In2Au4MgLa (#166) was studied in r2SCAN, where its shear modulus equals 25.8 GPa, its Young's modulus equals 70.2 GPa, its Poisson ratio equals 0.36, its density equals 11.4 g/cm³, its hydrostatic bulk modulus equals 79.9 GPa and its universal anisotropy index equals 1.5. Within r2SCAN, Sr5Cu2O8 (I4/mmm) is found to have a shear modulus of 47.9 GPa, a Young's modulus of 125 GPa, a Poisson ratio of 0.30, a density of 5.43 g/cm³, a hydrostatic bulk modulus of 106 GPa and a universal anisotropy index of 2.1.